First-principles data

Task: estimate the DFT (r2SCAN) result for PdPtGe$_{2}$S$_{4}$Se$_{2}$ (Cm) (remark: doubtful: it includes the strain energy of another functional's geometry).
Answer: ΔH$_{mix}$ relative to PtGeS$_{2}$Se (C2/m) and PdGeS$_{2}$Se (C2/m) -0.694 meV/atom